Calculations on cubic Sr4S3Se in Pm-3m, #221 with GGA-PBEsol yield a lowest optical phonon at the zone centre (negative if imaginary) of 75.53 cm⁻¹, a mean electronic relative permittivity of 4.983, a mean lattice thermal conductivity at 300 K of 8.819 W/(m K), a mean lattice thermal conductivity at 300 K with a single isotope of each element of 8.936 W/(m K), a long-wavelength refractive index (mean over directions) of 2.232 and a birefringence (extraordinary less ordinary index) of 0.000.
With r²SCAN, we obtain for tetragonal Hg4S3Se in I4/mmm, #139 (lattice parameters set to Cd4S3Se values) (remark: without LO-TO splitting) a top optical phonon of 249 cm-1.